formula  symmetry  case  functional  remark  result
InGa4As2Sb3  #8  Se_{Sb} center (next to 4 Ga), 1 in every 9 substituted  r2SCAN+D4  -  theoretical gap between filled and empty levels 0.000 eV
Ta3Al2C  P4132  Pb substituting for Al, 1 in 8  AM05  -  theoretical gap between filled and empty levels 0.000 eV
Bi2SbGaTe6  -  S_{Te} center (site 5 of 6) in a sheet, 1 in every 12 substituted  HSEsol  -  theoretical gap between filled and empty levels 0.892 eV
InAl2BAs4  R3m  neutral B vacancy, 32-atom cell  HSE06 hybrid DFT  -  theoretical gap between filled and empty levels 0.000 eV
ZrGeO4 (zirconium germanate)  #15  Ru_{Zr} center, 1 in every 4 substituted  HSE06 hybrid DFT  -  theoretical gap between filled and empty levels 2.038 eV; net spin moment of the cell 2 μB; largest spin moment on one atom 1.642 μB
SrZn2P2  #164  In_{Zn} center, 1 in every 12 substituted  AM05  -  theoretical gap between filled and empty levels 0.000 eV
FeGa3 (iron trigallide)  #136  Au_{Ga} center (2-fold site), 8.33% Au-doped  r2SCAN+rVV10  doubtful  theoretical gap between filled and empty levels 0.000 eV
Zn8SSe7  P3m1  neutral Zn vacancy (site 3 of 8), 48-atom cell  DD-RSH-CAM  -  theoretical gap between filled and empty levels 0.000 eV
In3Al4As4Sb3  #1  -  HSE03+SOC  -  theoretical gap between filled and empty levels 0.018 eV
MgTiTa2O8  #5  neutral V_{Ta} center (8-fold site), 48-atom supercell  MN15  -  theoretical gap between filled and empty levels 3.468 eV; net spin moment of the cell 1 μB; largest spin moment on one atom 0.695 μB
Ga8P3As2Sb3  P3m1  neutral Sb-on-P antisite (site 3 of 3), 48-atom cell  GAM  -  theoretical gap between filled and empty levels 0.000 eV
TlSe-type InGaTe2  -  Rh_{Ga} center, 1 in every 8 substituted  HSE06 hybrid DFT  -  theoretical gap between filled and empty levels 0.127 eV
rutile SnO2  P42/mnm  As substituting for O, 6.25% As  DD-r2SCANH  -  theoretical gap between filled and empty levels 2.041 eV; net spin moment of the cell 1 μB; largest spin moment on one atom 0.472 μB
Pb5SnS5Te  #156  Bi_{Sn} center, 1 in every 4 substituted  SOGGA  -  theoretical gap between filled and empty levels 0.000 eV
In4Al3As4Sb3  #8  neutral V_{In} center (next to 3 As and 1 Sb), 42-atom supercell  HSE12  doubtful: the moment doesn't fit the electron count, so bands are partly filled on this k-mesh  theoretical gap between filled and empty levels 0.000 eV; net spin moment of the cell 0.500 μB; largest spin moment on one atom 0.093 μB
Hf4SnS3Se7  #156  Nb_{Hf} center (site 2 of 4), 1 in every 12 substituted  r2SCAN+rVV10  -  theoretical gap between filled and empty levels 0.000 eV
HfTi2O6  #8  neutral V_{Ti} center (site 2 of 2), 36-atom supercell  DD-RSH-CAM  -  theoretical gap between filled and empty levels 3.128 eV; net spin moment of the cell 4 μB; largest spin moment on one atom 0.849 μB
Bi4V2O11  P-1  neutral O vacancy (site 5 of 6), 34-atom cell  r2SCAN meta-GGA  -  theoretical gap between filled and empty levels 0.390 eV
Ag2HgGeSe2Te2  #5  Na_{Ag} center, 1 in every 8 substituted  DFT (PBEsol)  -  theoretical gap between filled and empty levels 0.066 eV
MgVO3  #63  Au_{Mg} center, 1 in every 6 substituted  r2SCAN+rVV10  -  theoretical gap between filled and empty levels 0.527 eV
fergusonite lutetium niobate  -  Ru_{Nb} center, 25% Ru-doped  r2SCAN+rVV10  -  theoretical gap between filled and empty levels 0.496 eV
CdZn3S2Te2  #160  -  DFT (PBEsol)  -  theoretical gap between filled and empty levels 0.000 eV
MgV2P2O10  C2/m  neutral O vacancy (site 1 of 4), 30-atom cell  HSE06 hybrid DFT  -  theoretical gap between filled and empty levels 0.462 eV; net spin moment of the cell 6 μB; largest spin moment on one atom 2.186 μB
Sr3Ga3Ge2NbO14  P321  Co substituting for Ga, 1 in 6  HSE06 hybrid DFT  doubtful: two programs disagree under PBEsol  theoretical gap between filled and empty levels 3.638 eV; net spin moment of the cell 4 μB; largest spin moment on one atom 3.066 μB
Ag2BiO3  #34  -  HSEsol  -  theoretical gap between filled and empty levels 1.833 eV
InGa3S4  #160  neutral V_{In} center, 32-atom supercell  HSE06+D3(BJ)  -  theoretical gap between filled and empty levels 0.000 eV; largest spin moment on one atom 0.232 μB
Cd4Hg3S6Se  #160  -  r2SCAN meta-GGA  -  theoretical gap between filled and empty levels 0.152 eV
CaPd3S4  #223  Se_{S} center, 1 in every 16 substituted  HSE06 hybrid DFT  -  theoretical gap between filled and empty levels 0.083 eV
Ba2BiTaO6  R-3  Sn substituting for Ta, 1 in 4  r2SCAN+D3(BJ)  -  theoretical gap between filled and empty levels 0.000 eV
pyrite-type PdN2  Pa-3  As substituting for Pd, 12.5% As  HSE06 hybrid DFT  doubtful: a missing or small moment may come from starting with too little spin, or none  theoretical gap between filled and empty levels 0.000 eV
CdZn2O3  #9  N_{O} center (site 1 of 3), 1 in every 18 substituted  DFT (PBEsol)  -  theoretical gap between filled and empty levels 0.000 eV
H2CuSeO5  #2  neutral F_{i} center, 36-atom supercell  HSE06 hybrid DFT  -  theoretical gap between filled and empty levels 1.518 eV; net spin moment of the cell 3 μB; largest spin moment on one atom 0.815 μB